First-principles data

## cesium lead fluoride (CsPb₂F₆) in Fm3̄m, cubic
r2SCAN+rVV10, from the Fermi surface results
average plasma frequency ω_p: 2.77 eV

## beryllium molybdenum nitride (BeMoN₂) in P6₃mc, hexagonal, (101̄1) slab
r2SCAN+rVV10 results
remark: may be polar
surface energy γ: 3.0 J/m²

## Y2W3O12 in P21/c
HSE results
calculated lowest direct bandgap: 5.26 eV
calculated fundamental gap including spin–orbit effects: 5.20 eV

## SrAlGeBO₆ in P2₁/c, monoclinic
r²SCAN results
bulk modulus: 164 GPa

## titanium ruthenium oxide (TiRu₂O₆) in P2₁/c, monoclinic
r²SCAN results
shear modulus: 105 GPa
Young modulus: 276 GPa

## copper aluminum silicide (Cu₅AlSi) in Cm, monoclinic
r²SCAN results
Fermi velocity (RMS average): 10.03 10⁵ m/s
ω_p (E ∥ a): 6.48 eV
plasma frequency along the b axis: 7.29 eV
plasma frequency ω_p along c: 7.23 eV

## indium aluminum sulfide (In₅AlS₉) in P6₃cm, hexagonal
r2SCAN+rVV10 results
formation energy: -0.8 eV atom⁻¹

## MnAl₂GeO₆ in R3, rhombohedral
r2SCAN+U results
largest atom-resolved magnetic moment: 4.10 μB
E(lowest non-FM order) − E(FM): -5.1 meV per magnetic atom

## YGe3 in Cmcm
r²SCAN results
formation energy: -0.5 eV atom⁻¹

## HgZnBe2Te4 in I-4, (110) surface
r2SCAN+rVV10 results
surface energy γ: 0.4 J/m²

## ScGaTi2NbSbO12 in Cm
r2SCAN, of the electrons alone, at long wavelengths results
real part of the refractive index: 2.283
optical birefringence: 0.191

## MnFe2Ge2 in Pmma
r²SCAN results
ρ_calc: 7.36 g/cc
formation energy with respect to competing phases: 65 meV atom⁻¹
cohesive energy per atom: 4.11 eV atom⁻¹
DOS at E_F: 0.45 per eV per atom

## rubidium silver oxide (Rb₄Ag₃O₂) in P321, trigonal, wavelength: 633, thickness: 10
r2SCAN+rVV10 results
polarization contrast in reflectance at 633 nm: 76 points

## Cs₂CdGeSe₄ in Pca2₁, orthorhombic, (012) slab
r2SCAN+rVV10 results
surface energy γ: 0.3 J/m²

## potassium barium copper antimonide (KBaCu₂Sb₂) in P3̄m1, trigonal, (101̄3) slab
r2SCAN+rVV10 results
surface energy γ: 0.7 J/m²

## Cs₃AsTe₄ in Pnma, orthorhombic, (121) slab
r2SCAN+rVV10 results
surface energy γ: 0.3 J/m²

## NbTeI in R3m, rhombohedral, (011̄2) slab
r2SCAN+rVV10 results
surface energy γ: 0.4 J/m²

## Ruddlesden–Popper Sr₃Ti₂O₇ in I4/mmm, tetragonal
r²SCAN results
formation energy: -3.4 eV atom⁻¹

## lithium strontium lanthanum oxide (Li₃Sr₃La₅O₁₂) in Pm, monoclinic
HSE results
ρ_calc: 5.93 g/cc
formation energy with respect to competing phases: 35 meV atom⁻¹

## Ge₂SeCl₂ in R3m, rhombohedral
r2SCAN+D4 results
magnetic moment: 0.0 μ_B/atom

## hafnium titanium oxide (HfTi₂O₆) in Pbcn, orthorhombic, temperature: 300, mass of: Ti, mass: 178.5
Boltzmann equation in r2SCAN, with Ti's mass set to 178.5 results
wave-like tunneling fraction of the lattice thermal conductivity at 300 K from the Boltzmann transport equation in r2SCAN with the mass of one element altered: 27.00 %
r2SCAN BTE 4ph share of heat-carrying phonon scattering at T = 300 K with mass substitution on one element: 12.0 %
κ-weighted median phonon MFP at 300 K with mass substitution on one element (Boltzmann transport, r2SCAN meta-GGA): 4.5 nm
κ_ph,a (300 K, r2SCAN BTE, modified mass for one atomic species): 2.64 W/mK
b-axis lattice thermal conductivity at 300 K (BTE, r2SCAN) with the atomic mass of one element changed: 1.89 W/mK
r²SCAN Boltzmann transport lattice thermal conductivity κ_lat along c at 300 K with an artificial mass for one element: 3.11 W/mK

## MgSi₂P₂Cl₂ in R3̄m, rhombohedral
HSE results
calculated lowest direct bandgap: 3.04 eV

## TlAgCd2Te4 in Pmn21
r2SCAN+rVV10 results
shear modulus: 12 GPa
Young modulus: 33 GPa

## Cs4FeRuO6 in P-1
r2SCAN+U results
shear modulus: 15 GPa
Young modulus: 39 GPa